Computed values

Q: What does r²SCAN give for orthorhombic LaPdZn2Al in Imm2?
A: The per-atom electron population of the occupied La(5d) states is 2.3, the normalized first moment of the occupied La 5d projected density of states about E_F is -2.16 eV, the per-atom electron population of the occupied La(4f) states is 0.2, the normalized first moment of the occupied La 4f projected density of states about E_F is -1.54 eV, the per-atom electron population of the occupied Pd(4d) states is 9.4 and the normalized first moment of the occupied Pd 4d projected density of states about E_F is -3.44 eV.